Simulation summary

Q: What does PET-OMat-S (machine-learned potential) give for CaLaAuCu (space group P3m1)?
A: The VRH shear modulus G is 17.18 GPa, the polycrystalline Young's modulus (Hill) is 46.31 GPa, the C11 is 70.69 GPa, the C12 is 41.59 GPa, the C13 is 35.53 GPa and the C33 is 91.87 GPa.

Q: What does MACE-MPA-0+D3(BJ) (machine-learned potential) give for monoclinic ordered Hf₀.₅Ti₀.₅NBr (space group P2/m)?
A: The VRH shear modulus G is 17.79 GPa, the polycrystalline Young's modulus (Hill) is 48.19 GPa, the maximum zone-centre vibrational frequency of the computational cell is 639.7 cm^-1, the energy relative to the composition-weighted average of TiNBr and HfNBr in their R-3m forms is 3.188 meV atom⁻¹ and the Poisson's ratio (Voigt–Reuss–Hill average) is 0.354.

Q: What does PBEsol give for ScInAl2N4 (space group P2/m)?
A: The VRH shear modulus G is 146.5 GPa, the polycrystalline Young's modulus (Hill) is 360.7 GPa, the Poisson's ratio (Voigt–Reuss–Hill average) is 0.231, the polycrystalline P-wave velocity is 8.681 km s⁻¹ and the isotropic aggregate V_S is 5.137 km s⁻¹.

Task: estimate the PBEsol result for orthorhombic Cd₃Hg₃Se₂Te₄ (space group C222).
Answer: VRH shear modulus G 13.90 GPa, polycrystalline Young's modulus (Hill) 37.76 GPa, maximum zone-centre vibrational frequency of the computational cell 172.2 cm^-1, energy relative to the composition-weighted average of Hg₃SeTe₂ and Cd₃SeTe₂ in their I-4m2 forms 4.016 meV atom⁻¹, Poisson's ratio (Voigt–Reuss–Hill average) 0.358 and polycrystalline P-wave velocity 3.023 km s⁻¹

Task: estimate the PET-OMAD-S (machine-learned potential) result for Nb2SiC (space group P63/mmc).
Answer: VRH shear modulus G 104.5 GPa, polycrystalline Young's modulus (Hill) 266.6 GPa, C11 286.6 GPa, C12 126.2 GPa, C13 163.9 GPa and C33 310.9 GPa

Task: estimate the PBEsol result for RbNa2As (space group R-3m).
Answer: VRH shear modulus G 9.87 GPa, polycrystalline Young's modulus (Hill) 23.51 GPa, C11 50.01 GPa, C12 12.62 GPa, C13 4.66 GPa and C33 8.97 GPa

Task: estimate the MACE-MPA-0 (machine-learned potential) result for orthorhombic Al₆NbTi (space group Cmmm).
Answer: VRH shear modulus G 100.2 GPa, polycrystalline Young's modulus (Hill) 243.2 GPa, Poisson's ratio (Voigt–Reuss–Hill average) 0.214, polycrystalline P-wave velocity 8.240 km s⁻¹, isotropic aggregate V_S 4.972 km s⁻¹ and Θ_D (elastic) 656.4 K

Task: estimate the PET-OMAD-S (machine-learned potential) result for trigonal ordered YTlS₀.₅Se₁.₅ (space group P3m1).
Answer: VRH shear modulus G 22.51 GPa, polycrystalline Young's modulus (Hill) 57.66 GPa, C11 72.77 GPa, C12 27.88 GPa, C13 29.25 GPa and C33 76.56 GPa

Q: What does LDA give for cubic O₄Pb₃Sr (space group Pm-3m)?
A: The VRH shear modulus G is 51.20 GPa, the polycrystalline Young's modulus (Hill) is 133.5 GPa, the C11 is 219.7 GPa, the C12 is 60.16 GPa, the C44 is 37.76 GPa and the Poisson's ratio (Voigt–Reuss–Hill average) is 0.304.

Task: estimate the MACE-MPA-0 (machine-learned potential) result for monoclinic HfO₈P₂Sr (space group C2/m).
Answer: VRH shear modulus G 39.19 GPa, polycrystalline Young's modulus (Hill) 97.21 GPa, Poisson's ratio (Voigt–Reuss–Hill average) 0.240, polycrystalline P-wave velocity 5.127 km s⁻¹, isotropic aggregate V_S 2.997 km s⁻¹ and Θ_D (elastic) 406.1 K

Q: What does PET-OMat-S (machine-learned potential) give for tetragonal InN₃ScY (space group I4mm)?
A: The VRH shear modulus G is 99.40 GPa, the polycrystalline Young's modulus (Hill) is 247.1 GPa, the C11 is 310.4 GPa, the C12 is 58.96 GPa, the C13 is 115.9 GPa and the C33 is 238.3 GPa.

Q: What does PET-MAD-S 1.6+D3(BJ) (machine-learned potential) give for monoclinic K₂Se₄SnTh (space group P2/m)?
A: The VRH shear modulus G is 23.51 GPa, the polycrystalline Young's modulus (Hill) is 57.52 GPa, the Poisson's ratio (Voigt–Reuss–Hill average) is 0.224, the polycrystalline P-wave velocity is 3.614 km s⁻¹, the isotropic aggregate V_S is 2.156 km s⁻¹ and the Θ_D (elastic) is 227.2 K.

Task: estimate the PET-MAD-S 1.6 (machine-learned potential) result for MgZr2O5 (space group Cmcm).
Answer: VRH shear modulus G 62.93 GPa, polycrystalline Young's modulus (Hill) 165.8 GPa, Poisson's ratio (Voigt–Reuss–Hill average) 0.317, polycrystalline P-wave velocity 7.289 km s⁻¹, isotropic aggregate V_S 3.772 km s⁻¹ and Θ_D (elastic) 528.5 K

Q: What does PET-MAD-S 1.6 (machine-learned potential) give for CsGaPH (space group P3m1)?
A: The VRH shear modulus G is 22.50 GPa, the polycrystalline Young's modulus (Hill) is 56.64 GPa, the C11 is 83.70 GPa, the C12 is 19.16 GPa, the C13 is 28.17 GPa and the C33 is 44.71 GPa.

Q: What does PBEsol give for orthorhombic CsPS₃ (space group Immm)?
A: The VRH shear modulus G is 4.78 GPa, the polycrystalline Young's modulus (Hill) is 12.15 GPa, the Poisson's ratio (Voigt–Reuss–Hill average) is 0.270, the polycrystalline P-wave velocity is 2.290 km s⁻¹ and the isotropic aggregate V_S is 1.286 km s⁻¹.

Task: estimate the PBEsol result for cubic AsN₃Y₄ (space group Pm-3m).
Answer: VRH shear modulus G 96.21 GPa, polycrystalline Young's modulus (Hill) 231.0 GPa, maximum zone-centre vibrational frequency of the computational cell 348.8 cm^-1, Poisson's ratio (Voigt–Reuss–Hill average) 0.201, polycrystalline P-wave velocity 6.650 km s⁻¹ and isotropic aggregate V_S 4.070 km s⁻¹